According to PBE+D3(BJ), a 2D sheet of GaInSSe (space group P-3m1) (2 layers thick) has a VBM depth below vacuum of 5.84 eV.

According to LDA, the (100) surface of CoMnAs2 (space group Pmn21) (6.9 Å film) (remark: doubtful: it includes the strain energy of another functional's geometry) has a surface energy of 1.81 J/m^2.

At the PBE level, AlNi(001) (space group P2_13) (9.3 Å slab) shows a surface energy of 1.78 J/m^2.

According to LDA, CdIr4(10-11) (space group R-3m) (9.5 Å slab) (remark: doubtful: it includes the strain energy of another functional's geometry) has a surface energy of 3.06 J/m^2.

According to PBEsol, the (111) surface of Cs2SnI6 (space group Fm-3m) (20.0 Å film) has a VBM depth below vacuum of 5.59 eV. As measured, Cs2SnI6 (Fm-3m) has an ionisation energy of 5.92 eV (approximate value, X-ray photoelectron spectroscopy).

According to PBEsol, the point defect Pb(Zr) (site 2 of 3) in HfN6Zr5 (space group P-1) (1/10 substitution) has an energy of substitution of 6.94 eV.

At the PBEsol level, In3GaTe4 (space group I422) (remark: doubtful: the cell and its end members may not have kept one structure) shows a ΔH_mix relative to InTe (I4/mcm) and GaTe (I4/mcm) of 27.69 meV atom⁻¹.

According to r2SCAN, the neutral point defect V(Al) (next to 4 As) in Al6As4PSb (space group C222) (supercell of 24 atoms) has an average outward movement of the atoms coordinating the defect site of 0.033 angstrom and a maximum displacement of a host atom from its unrelaxed position of 0.119 angstrom.

According to PBE, anti-K2NiF4-type Ca4OP2(100) (4.5 Å slab) has a VBM depth below vacuum of 3.09 eV.

At the PBE level, BaSrHf2O6 (space group Cmmm) shows a calculated largest Eg near the Fermi energy of 3.632 eV and a calculated occupied-unoccupied gap of 3.632 eV.

At the PBEsol level, the point defect Ti(Mo) (site 1 of 2) in MoN (space group P6_3/mmc) (-0.8% biaxial strain in the (0001) plane, 1/16 doping) shows a lattice constant a of 2.809 angstrom, a c-axis length of 11.32 angstrom, an avg. dopant–NN distance (6 neighbors) of 2.110 angstrom and a per-atom volume change ΔV/V0 of -0.278 %.

At the PBE+D3 level, the neutral point defect V(Zn) in Cu2S4SnZn (space group I-42m) (32-atom cell, chemical potentials of the pure elements) (remark: doubtful: it includes the strain energy of another functional's geometry) shows a formation energy E_f of 2.22 eV.